Computed values

crystal, space group, system, method, "distance from C to its nearest atom (at the core, charge 0) [Å]", "Löwdin charge of C (at the core, charge 0) [e]", distance of its best site from the core's centre (charge 0) [Å], excess Voronoi volume of its best site in the clean core (charge 0) [%]
Ge, "Fd-3m, cubic", "C_Ge at the perfect screw dislocation, Burgers vector 1/2⟨110⟩, line along ⟨110⟩, core structure: glide set, reconstructed with a double period, one defect per 16.1 Å of line", r2SCAN, 2.05, -0.63, 4.3, -3.3